ZrWSi (P31m), neutral silicon vacancy (next to 3 W and 6 Zr), 27-atom simulation cell
functional: r2SCAN
mean outward displacement of first-shell atoms from the defect site: 0.036 Å
maximum host-atom displacement Δr_max: 0.087 Å

layered perovskite Sr2VO4
functional: PBE
DOS within ~0.2 eV of EF: 0.334 states/eV per atom
DOS spin polarization near EF: 83.19 %
maximum atom-resolved spin moment: 0.622 μ_B

(010)-oriented PbCl2-type calcium fluoride surface, 3.6 Å thick film
functional: HSE06@PBE
E_vac − E_VBM: 11.02 eV
expt.: CaF2 (Fm-3m): ionisation energy 11.96 eV (printed as work function, Fermi energy plus half the gap)

Zn2GeP2Cl2 (C2), sheet, 1 layer
functional: MACE-MPA-0+D3(BJ) (machine-learned potential)
remark: doubtful: it relaxed to a cell whose proportions differ from the given one's by over 8%
formation energy from the elements: -0.22 eV atom⁻¹

(110)-oriented B2 rhodium aluminide surface, 12.7 Å thick film
functional: MACE-MPA-0 (machine-learned potential)
surface formation energy: 1.85 J/m²

YSc5N6 (P2/m), S substituting for N (site 4 of 4), 1 in 12
functional: PBEsol
remark: doubtful: it includes the strain energy of another functional's geometry
substitution energy: 0.96 eV

TaW2ZrSe8 (Pmm2)
functional: r2SCAN+D3(BJ)
formation energy from the elements: -0.82 eV atom⁻¹

Ti2PtNiSi2 (Pmn21), neutral Pt vacancy, 24-atom cell, from the pure elements
functional: PBE
remark: doubtful: it includes the strain energy of another functional's geometry
E_form: 2.42 eV

CdZn5S3O3 (P3m1)
functional: SevenNet-0 (machine-learned potential)
volume per atom: 16.9 Å³/atom

HfSn2N4 (P2_1/m)
functional: PET-OMat-S (machine-learned potential)
volume per atom: 16.8 Å³/atom

indium bismuthide (InBi) (P6_3/mmc), (11-20)-oriented surface, 4.3 Å thick film
functional: LDA
remark: doubtful
DOS within ~0.4 eV of EF: 0.741 states/eV per atom

Sc5InN6 (P-3m1), neutral scandium vacancy (site 1 of 3), 36-atom simulation cell
functional: PBEsol
remark: doubtful: the moment doesn't fit the electron count, so bands are partly filled on this k-mesh
M_tot per cell: 0.876 μ_B
maximum atom-resolved spin moment: 0.079 μ_B

copper diselenide (CuSe2) (Pnnm), neutral copper vacancy, 24-atom simulation cell
functional: PBE
DOS within ~0.4 eV of EF: 0.492 states/eV per atom

zinc-blende CdSe (F-43m), (110) surface, 6.6 Å film
functional: PBE+D3(BJ)
calculated lowest direct bandgap: 1.453 eV
expt.: bulk CdSe (sphalerite, F-43m): band gap 1.7 eV (300 K, direct)

NaHg2 (P6/mmm), (10-11) surface, 10.7 Å film
functional: PBEsol
remark: doubtful: it includes the strain energy of another functional's geometry
surface formation energy: 0.36 J/m²

(11-20)-oriented TlIn2P3 surface (P3m1), 6.3 Å thick film
functional: HSEsol
calculated lowest direct bandgap: 1.546 eV